Simulation summary

## GaAs(110), with one OH on each top Ga and one H on each top As, etch step *Ga + *OH + HCl(g) + H2O(g) → *Ga-Cl + H2O(g) + H2O(g) (HCl turning OH into H2O, with H2O as the proton's relay), 1.35 nm² cell
RPBE//r²SCAN+rVV10 results
remark: not checked against measurements; the surface is metastable, as it has a lower form
co-adsorption energy of both molecules before reaction (negative if bound): -0.41 eV
reaction energy (from the separated reactants to the separated products): -0.47 eV
reaction energy (from the separated reactants to the separated products, at the best site found): -0.68 eV
reaction energy (from the separated reactants to the adsorbed products, before desorption): -0.95 eV

## SiO2(101) (α-cristobalite, 4.9 single silanols/nm²), reaction O-H* + SiCl4 + MeNH2 → O-SiCl3* + MeNH2·HCl (first ligand exchange), in-plane supercell area of 1.63 nm²
HSE06-D3(BJ)//r²SCAN+rVV10 with a ωB97M-V cluster correction results
remark: not checked against measurements
co-adsorption energy of both molecules before reaction (negative if bound): -1.38 eV
reaction energy (from the separated reactants to the separated products): -0.91 eV
reaction energy (from the separated reactants to the adsorbed products, before desorption): -2.60 eV
desorption energy of the gaseous product: 1.69 eV

## AlN(10-10), with one OH on each top Al and one H on each top N, etch step *Al + *OH + HCl(g) + H2O(g) → *Al-Cl + H2O(g) + H2O(g) (HCl turning OH into H2O, with H2O as the proton's relay), 0.93 nm² cell
r²SCAN+rVV10 results
remark: not checked against measurements; the surface is metastable, as it has a lower form
co-adsorption energy of both molecules before reaction (negative if bound): -1.06 eV
reaction energy (from the separated reactants to the separated products): -0.17 eV
reaction energy (from the separated reactants to the adsorbed products, before desorption): -1.25 eV
desorption energy of both gaseous products: 1.08 eV

## a-Si3N4 with 4.3 NH2/nm² and 4.3 NH/nm², etch step (*N)2SiF2 + HF(g) + NH3(g) → (*N)SiF3 + *NH + NH3(g) (HF breaking the Si-N back bond, with NH3 as the proton's relay; once the site has reacted with 1 HF), at the silicon atom that originally has 1.59 and 1.60 Å Si-F bonds and 1.71 and 1.73 Å Si-N bonds, losing the 1.71 Å bond, 1.16 nm² per cell
r²SCAN+rVV10 results
remark: not checked against measurements; one patch of a glass that a learned potential made; one site of one small amorphous model; the surface is metastable, as it has a lower form
co-adsorption energy of both molecules before reaction (negative if bound): -1.35 eV
reaction energy (from the separated reactants to the separated products, at the best site found): -1.50 eV

## NH2/H-terminated Si(100)-(2×1) (one of each per dimer, all NH2 on one side of the row), etch step (*Si)2(*SiH)Si(NH2) + HF(g) + H2O(g) → (*Si)(*SiH)SiF(NH2) + *SiH + H2O(g) (HF breaking the Si-Si back bond, with H2O as the proton's relay), simulation cell of 1.18 nm²
rev-vdW-DF2//r²SCAN+rVV10 results
remark: not checked against measurements
co-adsorption energy of both molecules before reaction (negative if bound): -1.37 eV